Simulation summary

Compound, Case, Functional, Remark, Result
"Si(111), with one F on each top Si atom", "surface F atom (bonded to Al of the adsorbate; level with the adsorbate-free surface's top heavy atom) beside reacted AlMe2Cl (turned into C2H6AlClF (with F from the slab, on Si)), coverage 0.87 per nm²", r2SCAN+rVV10, an idealized termination; other products may be lower, bond length F-Al (to the adsorbate) 1.72 Å
"wz-CdS (P6_3mc) with Al substituting on 6.25% of the Cd sites, 1.2×10²¹ cm⁻³", "neutral dopants in a periodic supercell, undoped r2SCAN+rVV10 lattice parameters", DFT-r2SCAN, not checked against measurements, mean linear lattice strain if the cell were freed -0.163 %; lattice strain along c if the cell were freed 0.010 %; lattice strain perpendicular to c if the cell were freed -0.250 %; linear lattice strain per dopant density -1.31 Å³; computed change in the band gap from the dopants' lattice strain alone 0.007 eV